Calculated properties

Mo2B3 (molybdenum boride) [Imm2] by HSE06 -> formation enthalpy -0.41 eV per atom
La3SbTe2 [Immm] by HSE06 -> formation enthalpy -1.75 eV per atom
TiAuZn2 intermetallic [F-43m] by PET-MAD-S 1.6 (machine-learned potential) -> formation enthalpy -0.28 eV per atom
Ca2PdCuP2 (calcium palladium copper phosphide) [P-6m2] by SCAN -> formation enthalpy -1.06 eV per atom
Mg3Y2Lu intermetallic [P4/mmm] by MACE-MPA-0 (machine-learned potential) -> formation enthalpy -0.09 eV per atom
SnZr3SeTe7 [Pm] by rVV10 -> formation enthalpy -0.68 eV per atom
Mo3AlCN [P-3m1] by GGA-PBEsol -> formation enthalpy -0.16 eV per atom
Ba2Rh2Zn intermetallic [R-3m] by AM05 (remark: doubtful: it includes the strain energy of another functional's geometry) -> formation enthalpy -0.23 eV per atom
LaAlB2O6 [R-3] by SevenNet-0 (machine-learned potential) -> formation enthalpy -2.96 eV per atom
SrZn2As2 (strontium zinc arsenide) [I4/mmm] by PET-MAD-S 1.6 (machine-learned potential) -> formation enthalpy -0.75 eV per atom
Mg5S4Te [I-4m2] by GGA-PBEsol -> formation enthalpy -1.27 eV per atom
Hg3Zn2Te5 (mercury zinc telluride) [R3m] by GGA-PBEsol -> formation enthalpy -0.23 eV per atom
Cu3AsO2Se2 [C2] by HSE06 (remark: doubtful: it includes the strain energy of another functional's geometry) -> formation enthalpy -0.36 eV per atom
AlGa2BSb3As [Pm] by r²SCAN -> formation enthalpy -0.06 eV per atom
WCdInF6 (tungsten cadmium indium fluoride) [P312] by LAK (remark: doubtful: it includes the strain energy of another functional's geometry) -> formation enthalpy -2.25 eV per atom
VRuGa intermetallic [I4mm] by r²SCAN -> formation enthalpy -0.39 eV per atom
Mg2Zr2Al [I4/mmm] by MACE-MPA-0 (machine-learned potential) -> formation enthalpy -0.20 eV per atom
Al4BAs3Bi2 [R3m] by LDA (remark: doubtful: it includes the strain energy of another functional's geometry) -> formation enthalpy 0.11 eV per atom
GaB4As4Sb [Imm2] by LDA -> formation enthalpy 0.10 eV per atom
Ba5SrS2Se4 [C2/m] by PET-OMAD-S (machine-learned potential) -> formation enthalpy -2.05 eV per atom
Rh5Zn intermetallic [Cmmm] by PET-OMAD-S (machine-learned potential) -> formation enthalpy -0.08 eV per atom
Rb2KNaAu4Se2S2 [Imm2] by rSCAN (remark: doubtful: it includes the strain energy of another functional's geometry) -> formation enthalpy -0.78 eV per atom
LaCd2 [Fd-3m] by r²SCAN -> formation enthalpy -0.39 eV per atom
TaRu2Si (tantalum ruthenium silicide) [P4/mmm] by RPA@r2SCAN -> formation enthalpy -0.50 eV per atom
Al2Si2O7 [C2/m] by optB88-vdW -> formation enthalpy -3.12 eV per atom; vs lab value: Al2Si2O7 (phase not stated): formation enthalpy = -767.5 kcal/mol, or -3.026 eV/atom (298 K)
In4Sn3Pb intermetallic [C222] by AM05 -> formation enthalpy 0.01 eV per atom
TiGeSi [Imm2] by LDA -> formation enthalpy -0.41 eV per atom
Al3BN2P2 [P3m1] by r2SCAN+D3(BJ) -> formation enthalpy -0.80 eV per atom
Ca2AuP (calcium gold phosphide) [R3m] by PET-OMAD-S (machine-learned potential) -> formation enthalpy -0.85 eV per atom
SrCaAlTaO6 [F-43m] by MACE-MPA-0 (machine-learned potential) -> formation enthalpy -3.21 eV per atom
La3O4Br [P4/mmm] by GGA-PBEsol -> formation enthalpy -3.31 eV per atom
AlGeP [P3m1] by GGA-PBEsol -> formation enthalpy -0.33 eV per atom